{"formula": "rhombohedral InLiCl₄", "sg": "R-3m, no. 166", "xc": "PET-OMat-S+D3(BJ) (machine-learned potential)", "second-order elastic constant C11 [GPa]": 36.52, "second-order elastic constant C12 [GPa]": 36.90, "second-order elastic constant C13 [GPa]": 28.32, "second-order elastic constant C33 [GPa]": 36.82, "second-order elastic constant C44 [GPa]": 21.65}
{"formula": "cubic Cs₂SnBr₆ (cesium tin(IV) bromide)", "sg": "Fm-3m, no. 225", "case": "at the lattice parameters of Cs₂SnI₆", "xc": "GGA-PBE", "second-order elastic constant C11 [GPa]": 4.06, "second-order elastic constant C12 [GPa]": 0.31, "second-order elastic constant C44 [GPa]": -0.58}
{"formula": "rhombohedral AgNO₃ (silver(I) nitrate)", "sg": "R3m, no. 160", "xc": "SevenNet-l3i5 (machine-learned potential)", "second-order elastic constant C11 [GPa]": 56.77, "second-order elastic constant C12 [GPa]": 48.02, "second-order elastic constant C13 [GPa]": 9.20, "second-order elastic constant C33 [GPa]": 25.25, "second-order elastic constant C44 [GPa]": 0.08}
{"formula": "trigonal InCuAg", "sg": "P3m1, no. 156", "xc": "MACE-MPA-0 (machine-learned potential)", "second-order elastic constant C11 [GPa]": 130.7, "second-order elastic constant C12 [GPa]": 74.50, "second-order elastic constant C13 [GPa]": 50.24, "second-order elastic constant C33 [GPa]": 106.3, "second-order elastic constant C44 [GPa]": 8.84}
{"formula": "trigonal SnCs₂SiO₄", "sg": "P-3m1, no. 164", "xc": "MACE-MPA-0 (machine-learned potential)", "second-order elastic constant C11 [GPa]": 84.24, "second-order elastic constant C12 [GPa]": 90.00, "second-order elastic constant C13 [GPa]": 20.45, "second-order elastic constant C33 [GPa]": 146.6, "second-order elastic constant C44 [GPa]": 29.23}
{"formula": "Pt", "sg": "Fm-3m", "experiment": "C11 = 346.7 GPa (cubic, single crystal), C12 = 250.7 GPa (fcc, 298 K), C44 = 76.5 GPa (fcc)", "xc": "GFN1-xTB (tight binding)", "second-order elastic constant C11 [GPa]": 198.3, "second-order elastic constant C12 [GPa]": 191.1, "second-order elastic constant C44 [GPa]": -24.12}
{"formula": "hexagonal GaTi₂P₃", "sg": "P-6m2, no. 187", "xc": "DFT-LDA", "remark": "doubtful: the cell is unstable against strain in DFT", "second-order elastic constant C11 [GPa]": 196.1, "second-order elastic constant C12 [GPa]": 62.16, "second-order elastic constant C13 [GPa]": 102.5, "second-order elastic constant C33 [GPa]": 189.3, "second-order elastic constant C44 [GPa]": -31.05}
{"formula": "tetragonal NiPtGe", "sg": "I-4m2, no. 119", "xc": "SevenNet-l3i5 (machine-learned potential)", "second-order elastic constant C11 [GPa]": 120.7, "second-order elastic constant C12 [GPa]": 159.1, "second-order elastic constant C13 [GPa]": 127.4, "second-order elastic constant C33 [GPa]": 130.9, "second-order elastic constant C44 [GPa]": 43.14}
{"formula": "tetragonal ZnPd₂Ni", "sg": "P4/mmm, no. 123", "xc": "MACE-MPA-0 (machine-learned potential)", "second-order elastic constant C11 [GPa]": 239.2, "second-order elastic constant C12 [GPa]": 62.70, "second-order elastic constant C13 [GPa]": 141.7, "second-order elastic constant C33 [GPa]": 175.3, "second-order elastic constant C44 [GPa]": 88.73}
{"formula": "bcc elemental tin", "xc": "PET-OMat-S (machine-learned potential)", "second-order elastic constant C11 [GPa]": 28.22, "second-order elastic constant C12 [GPa]": 38.19, "second-order elastic constant C44 [GPa]": 8.86}
{"formula": "cubic Ta (tantalum metal)", "sg": "Fm-3m, no. 225", "xc": "GGA-PBE", "remark": "doubtful: the cell is unstable against strain in DFT", "second-order elastic constant C11 [GPa]": 107.9, "second-order elastic constant C12 [GPa]": 231.6, "second-order elastic constant C44 [GPa]": 63.26}
{"formula": "tetragonal Cd₂Na₄CS₂", "sg": "P4/mmm, no. 123", "xc": "PET-OMat-S (machine-learned potential)", "remark": "doubtful: the cell is unstable against strain in DFT", "second-order elastic constant C11 [GPa]": 57.04, "second-order elastic constant C12 [GPa]": 34.38, "second-order elastic constant C13 [GPa]": 7.85, "second-order elastic constant C33 [GPa]": 36.24, "second-order elastic constant C44 [GPa]": 10.68}
{"formula": "cubic NiSi₂ (nickel disilicide)", "sg": "Fm-3m, no. 225", "xc": "GFN1-xTB (tight binding)", "second-order elastic constant C11 [GPa]": 97.31, "second-order elastic constant C12 [GPa]": 97.22, "second-order elastic constant C44 [GPa]": 18.68}
{"formula": "tetragonal Al₆WTa", "sg": "P4/mmm, no. 123", "xc": "EAM (force field)", "second-order elastic constant C11 [GPa]": 115.9, "second-order elastic constant C12 [GPa]": 124.6, "second-order elastic constant C13 [GPa]": 94.68, "second-order elastic constant C33 [GPa]": 103.9, "second-order elastic constant C44 [GPa]": 34.10}
{"formula": "Au2AgSn", "sg": "P-6m2", "xc": "PET-OMAD-S (machine-learned potential)", "second-order elastic constant C11 [GPa]": 85.13, "second-order elastic constant C12 [GPa]": 88.37, "second-order elastic constant C13 [GPa]": 76.20, "second-order elastic constant C33 [GPa]": 159.5, "second-order elastic constant C44 [GPa]": 29.83}
{"formula": "rhombohedral NbTaLiKS₆", "sg": "R3, no. 146", "xc": "SevenNet-0+D3(BJ) (machine-learned potential)", "second-order elastic constant C11 [GPa]": 54.70, "second-order elastic constant C12 [GPa]": 52.71, "second-order elastic constant C13 [GPa]": 29.73, "second-order elastic constant C33 [GPa]": 57.51, "second-order elastic constant C44 [GPa]": -18.45}
{"formula": "rhombohedral NbTiC", "sg": "R3m, no. 160", "xc": "MACE-MPA-0 (machine-learned potential)", "second-order elastic constant C11 [GPa]": 325.7, "second-order elastic constant C12 [GPa]": 141.2, "second-order elastic constant C13 [GPa]": 86.10, "second-order elastic constant C33 [GPa]": 235.7, "second-order elastic constant C44 [GPa]": 1.37}
{"formula": "MgGa2N2F2", "sg": "F-43m", "xc": "SevenNet-0 (machine-learned potential)", "second-order elastic constant C11 [GPa]": 88.26, "second-order elastic constant C12 [GPa]": 98.53, "second-order elastic constant C44 [GPa]": 42.52}
{"formula": "GaN", "sg": "P63/mmc", "xc": "rev-vdW-DF2", "remark": "doubtful: the result may have an error that comes from the set-up or the analysis", "second-order elastic constant C11 [GPa]": 334.2, "second-order elastic constant C12 [GPa]": 213.7}
{"formula": "tetragonal Y₂CH₂", "sg": "I-4m2, no. 119", "xc": "GGA-PBEsol", "remark": "doubtful: the cell is unstable against strain in DFT", "second-order elastic constant C11 [GPa]": 84.49, "second-order elastic constant C12 [GPa]": 20.49, "second-order elastic constant C13 [GPa]": 35.47, "second-order elastic constant C33 [GPa]": 96.08, "second-order elastic constant C44 [GPa]": -32.65}
{"formula": "MnAuNiIn", "sg": "F-43m", "xc": "PET-OMat-S (machine-learned potential)", "second-order elastic constant C11 [GPa]": 109.1, "second-order elastic constant C12 [GPa]": 116.0, "second-order elastic constant C44 [GPa]": 43.60}
{"formula": "AuSb2", "sg": "Fm-3m", "xc": "GGA-PBE", "second-order elastic constant C11 [GPa]": 86.08, "second-order elastic constant C12 [GPa]": 62.09, "second-order elastic constant C44 [GPa]": -3.08}
{"formula": "tetragonal TiMoHf₂O₈", "sg": "P-42m, no. 111", "xc": "CHGNet 0.3.0 (machine-learned potential)", "second-order elastic constant C11 [GPa]": 358.1, "second-order elastic constant C12 [GPa]": 173.8, "second-order elastic constant C13 [GPa]": 160.6, "second-order elastic constant C33 [GPa]": 370.4, "second-order elastic constant C44 [GPa]": -13.42}
{"formula": "tetragonal NaBr₂F", "sg": "P4/mmm, no. 123", "xc": "GGA-PBEsol", "remark": "doubtful: the cell is unstable against strain in DFT", "second-order elastic constant C11 [GPa]": 52.97, "second-order elastic constant C12 [GPa]": -1.40, "second-order elastic constant C13 [GPa]": 7.94, "second-order elastic constant C33 [GPa]": 110.1, "second-order elastic constant C44 [GPa]": -6.18}